crystal & symmetry & system & functional & remark & result & experiment \\
\hline
orthorhombic ordered Sn$_{0.5}$Si$_{0.5}$O$_{2}$ & Cmmm & at a pressure of 5 GPa & r²SCAN & - & volume per atom 9.7 Å³/atom & - \\
orthorhombic La$_{2}$Al$_{3}$Si & Pmm2 & - & GGA-PBEsol & - & lowest zone-center optical phonon frequency (negative if imaginary) 105.4 1/cm; e-ph coupling constant 0.341; average distance an electron travels between collisions at room temperature 6.173 nm & - \\
CdMn2SnO6 & R3 & - & r²SCAN & - & calculated density 6.367 g/cc; mean NN distance 1.994 angstrom; cell parameter a 5.248 angstrom; c-axis length 14.33 angstrom; mean distance d$_{avg}$ of the 3 nearest atoms from the Cd site 2.210 angstrom & - \\
triclinic ordered BeBr$_{1.5}$I$_{0.5}$ & P1 & - & HSE06+BSE & - & electron–hole binding energy of the lowest direct excitonic state 1.474 eV; index of refraction at 589 nm (excitons included) 1.945 & - \\
AgIn3As2Te2 & P-4m2 & - & r²SCAN & - & volume per atom 31.2 Å³/atom & - \\
trigonal Hf$_{3}$TaBi$_{2}$P$_{2}$ & P3m1 & - & r²SCAN & - & calculated density 11.96 g/cc; mean NN distance 2.644 angstrom; cell parameter a 3.815 angstrom; c-axis length 13.17 angstrom; mean distance d$_{avg}$ of the 3 nearest atoms from the Ta site 2.485 angstrom & - \\
tetragonal LaScRhSi$_{2}$ & I$\bar{4}$m2 & - & GGA-PBEsol & - & resistivity–mean free path product in the basal plane 20.41 10⁻¹⁶ Ω m²; (ρλ)_c 28.32 10⁻¹⁶ Ω m²; ν (Hill average) 0.342 & - \\
Zr3TiSe2Te6 & P2/m & -1% biaxial strain in the (001) plane & r²SCAN & - & theoretical band gap E$_{g}$ 0.00 eV & - \\
monoclinic InGaSSe$_{2}$ & Cc & ε$_{biax}$ = -0.5% in the (010) plane & GGA-PBEsol & - & strain energy E$_{s}$ 0.270 meV per atom; mean in-plane stress (negative in compression) -0.343 GPa & - \\
SrPb2SnO & P4/mmm & - & MACE-MPA-0 (machine-learned potential) & - & bulk modulus B 54 GPa & - \\
tetragonal SrAg$_{2}$GaGe & I4mm & - & GGA-PBEsol & - & volume per atom 21.0 Å³/atom & - \\
rhombohedral ordered In$_{0.2}$Sc$_{0.2}$Al$_{0.6}$N & R3m & - & r²SCAN & - & cell parameter a 3.242 angstrom; c-axis length 40.21 angstrom; calculated density 4.229 g/cc; mean NN distance 1.940 angstrom; shortest Sc–neighbor distance in the first coordination shell 2.030 angstrom; longest Sc–neighbour distance in the first coordination sphere 2.134 angstrom & - \\
rhombohedral PdNi$_{2}$Ge$_{4}$ & R$\bar{3}$m & - & r²SCAN & without LO-TO splitting & highest Γ-point phonon frequency 265 1/cm & - \\
trigonal BaLuO$_{6}$Br & P312 & at a pressure of 6 GPa & r²SCAN & without LO-TO splitting & highest Γ-point phonon frequency 668 1/cm & - \\
orthorhombic ordered YAgZn$_{0.5}$Hg$_{0.5}$Ga$_{2}$ & C222 & - & r²SCAN & - & theoretical band gap E$_{g}$ 0.00 eV & - \\
monoclinic Tl$_{3}$InP$_{2}$As$_{2}$ & C2 & - & r²SCAN & - & volume per atom 28.6 Å³/atom & - \\
orthorhombic ordered Zr$_{0.5}$Ti$_{0.5}$GeO$_{4}$ & Immm & - & rigid-ion Morse (force field) & - & volume per atom 10.5 Å³/atom & - \\
orthorhombic ZrSi$_{3}$C$_{4}$ & Amm2 & - & PET-OMAD-S (machine-learned potential) & - & formation energy -0.01 eV/atom & - \\
AgNi2Co3 & P4/mmm & - & MACE-MPA-0 (machine-learned potential) & - & bulk modulus B 179 GPa & - \\
ScInOSe2 & P4/nmm & - & HSE06 & - & electronic density of states near the Fermi level (within about 0.2 eV) 0.223 states/eV per atom; Hill-averaged shear modulus G$_{H}$ 21.02 GPa; aggregate Young's modulus Y (VRH) 52.98 GPa; ν (Hill average) 0.261; longitudinal wave speed c$_{L}$ in a polycrystal 3.482 km s⁻¹; aggregate shear-wave velocity V$_{S}$ 1.981 km s⁻¹ & - \\
RbLaIn2Br6 & R3 & - & AM05 & doubtful: it includes the strain energy of another functional's geometry & formation energy -1.44 eV/atom & - \\
trigonal B$_{3}$PSb$_{2}$ & P3m1 & - & HISS+SOC & - & theoretical min. direct gap 1.156 eV & - \\
rhombohedral ordered Mg$_{0.5}$Cd$_{0.5}$Se & R3m & - & r²SCAN & without LO-TO splitting & highest Γ-point phonon frequency 283 1/cm & - \\
monoclinic Ca$_{6}$S$_{5}$Se & C2/m & - & PET-OMAD-S (machine-learned potential) & - & lowest zone-center optical phonon frequency (negative if imaginary) 123.3 1/cm & - \\
trigonal ordered Ge$_{0.5}$SiSn$_{0.5}$C & P3m1 & under +3.6% shear between [1$\bar{1}$00] and [11$\bar{2}$0] & HSE06 & - & electronic density of states near the Fermi level (within about 0.2 eV) 0.095 states/eV per atom & - \\
monoclinic CsGaSe$_{2}$ & C2/c & at a pressure of 2 GPa & r²SCAN & without LO-TO splitting & highest Γ-point phonon frequency 296 1/cm & - \\
monoclinic Zn$_{2}$SnSeS$_{3}$ & Cm & - & r²SCAN & - & formation energy -0.72 eV/atom & - \\
rhombohedral Sn$_{3}$Si$_{4}$ & R$\bar{3}$m & - & PET-MAD-S 1.6 (machine-learned potential) & without LO-TO splitting & highest Γ-point phonon frequency 460 1/cm & - \\
LiNbO3-type LiTaO$_{3}$ & - & - & PET-OMAD-S (machine-learned potential) & - & C44 96.69 GPa; highest Gamma-point phonon wavenumber of the calculated cell 891.5 1/cm; ν (Hill average) 0.217; longitudinal wave speed c$_{L}$ in a polycrystal 5.752 km s⁻¹; aggregate shear-wave velocity V$_{S}$ 3.459 km s⁻¹; elastic Debye temperature θ$_{D}$ 520.3 K & C44 94 GPa (single crystal, 298 K), Poisson's ratio 0.207 (trigonal, 298 K, Hill average of single-crystal elastic constants), longitudinal speed of sound 6.19 km/s, transverse speed of sound 3.514 km/s (trigonal, 298 K, Hill average of measured adiabatic single-crystal elastic constants), Debye temperature 452 K (diffraction, tantalum-rich crystal, X-ray Debye-Waller factor) \\
MgLu3Y2 & P4/mmm & - & GGA-PBEsol & without LO-TO splitting & highest Γ-point phonon frequency 207 1/cm & - \\
orthorhombic CoAsS & Pmn2$_{1}$ & under +3.6% shear between [010] and [001] & optB88-vdW & - & electronic density of states near the Fermi level (within about 0.2 eV) 0.103 states/eV per atom; strain energy E$_{s}$ 7.112 meV per atom; shear stress component 4.187 GPa & - \\
monoclinic CrAs$_{2}$ & C2/m & - & r2SCAN+SOC & - & theoretical band gap E$_{g}$ 0.00 eV & - \\